First-principles data

crystal; symmetry; system; method; remark; result
monoclinic CuAl7; C2/m, No. 12; -3.6% in-plane biaxial strain, (001)-oriented (pseudocubic {111}); r2SCAN meta-GGA; -; D(E) averaged from about 0.4 eV below to about 0.4 eV above E_F 0.331 states/eV per atom
hexagonal Cr3Co3Ir2; P-6m2, No. 187; Mo_Co, 1 out of 9; DFT-LDA; doubtful: the average over energy may be far from the value at the Fermi level itself, and can even change the other way; D(E) averaged from about 0.4 eV below to about 0.4 eV above E_F 1.074 states/eV per atom
cubic Pt3In7; Im-3m, No. 229; Hg_In (4-fold site), 7.14% Hg doping; r2SCAN+rVV10; -; D(E) averaged from about 0.4 eV below to about 0.4 eV above E_F 0.288 states/eV per atom
tetragonal KMn2As2; I4/mmm, No. 139; Al_Mn, 1 out of 10; DFT (PBE); doubtful; "D(E) averaged from about 0.4 eV below to about 0.4 eV above E_F 0.497 states/eV per atom; spin polarisation in the vicinity of the Fermi level 14.14 %"